Calculated properties

Within r2SCAN+U, NiSbO2 (C2221, no. 20) is found to have an elastic modulus c11 of 123 GPa, an elastic modulus c12 of 35.2 GPa, an elastic modulus c13 of 67.2 GPa, an elastic modulus c22 of 113 GPa, an elastic modulus c23 of 43.9 GPa and an elastic modulus c33 of 147 GPa.

Sr2MgAg (Amm2) was studied in r²SCAN, where its elastic modulus c11 equals 34.7 GPa, its elastic modulus c12 equals 21.2 GPa, its elastic modulus c13 equals 16.9 GPa, its elastic modulus c22 equals 27.9 GPa, its elastic modulus c23 equals 18.3 GPa and its elastic modulus c33 equals 32.8 GPa.

Within r²SCAN, CaLa2ZrO6 (R-3, no. 148) is found to have an elastic modulus c11 of 226 GPa, an elastic modulus c12 of 101 GPa, an elastic modulus c13 of 42.1 GPa, an elastic modulus c33 of 149 GPa, an elastic modulus c44 of 49.8 GPa and an elastic modulus c14 of 1.5 GPa.

Within r2SCAN+U, Zn2NiSeO6 (C2/c, no. 15) is found to have an elastic modulus c44 of 90.4 GPa, an elastic modulus c55 of 46.1 GPa, an elastic modulus c66 of 27.8 GPa, an elastic modulus c15 of 3.7 GPa, an elastic modulus c25 of 19.7 GPa and an elastic modulus c35 of -20.2 GPa.

Within r²SCAN, La3Ru2In3 (C2/m, no. 12) is found to have an elastic modulus c11 of 95.6 GPa, an elastic modulus c12 of 61.1 GPa, an elastic modulus c13 of 30.5 GPa, an elastic modulus c22 of 118 GPa, an elastic modulus c23 of 41.9 GPa and an elastic modulus c33 of 132 GPa.

Bi12SnO20 (I23) was studied in r²SCAN, where its elastic modulus c11 equals 126 GPa, its elastic modulus c12 equals 27.0 GPa and its elastic modulus c44 equals 26.1 GPa.

Mo15Se19 (P63/m, no. 176) was studied in r²SCAN, where its elastic modulus c11 equals 46.6 GPa, its elastic modulus c12 equals 24.4 GPa, its elastic modulus c13 equals 27.3 GPa, its elastic modulus c33 equals 90.5 GPa and its elastic modulus c44 equals 26.5 GPa.

Within r²SCAN, TiPdBi (I4/mmm) is found to have an elastic modulus c11 of 113 GPa, an elastic modulus c12 of 100 GPa, an elastic modulus c13 of 58.6 GPa, an elastic modulus c33 of 144 GPa, an elastic modulus c44 of 27.8 GPa and an elastic modulus c66 of 58.4 GPa.

β-Ag2Te (P21/c, no. 14) was studied in r²SCAN, where its elastic modulus c46 equals -0.5 GPa.

Within r2SCAN+rVV10, BaPtBi (P-6m2, no. 187) is found to have an elastic modulus c11 of 109 GPa, an elastic modulus c12 of 78.0 GPa, an elastic modulus c13 of 34.5 GPa, an elastic modulus c33 of 57.9 GPa and an elastic modulus c44 of 23.5 GPa.

Pd5GaSb (P4/mmm) was studied in r²SCAN, where its elastic modulus c11 equals 205 GPa, its elastic modulus c12 equals 119 GPa, its elastic modulus c13 equals 137 GPa, its elastic modulus c33 equals 207 GPa, its elastic modulus c44 equals 82.5 GPa and its elastic modulus c66 equals 67.4 GPa.

Within r2SCAN+rVV10, Nd3MnBi5 (P63/mcm) is found to have an elastic modulus c11 of 91.1 GPa, an elastic modulus c12 of 52.5 GPa, an elastic modulus c13 of 36.1 GPa, an elastic modulus c33 of 104 GPa and an elastic modulus c44 of 12.7 GPa.